{"compound": "gaseous BMe3(PMe3)", "system": "name: trimethyl(trimethylphosphine)boron", "method": "ωB97M-V//ωB97X-D3(BJ)", "energy change on structural relaxation of the cation after vertical ionization [eV]": -0.78}
{"compound": "gaseous Zr(OMe)4(NHMe2)", "system": "name: (dimethylamine)tetramethoxozirconium", "method": "ωB97M-V//ωB97X-D3(BJ)", "remark": "DFT may falsely share the charge between the ion's pieces", "E_cation(relaxed, weakly bound fragments) − E_cation(neutral geometry) [eV]": -1.38}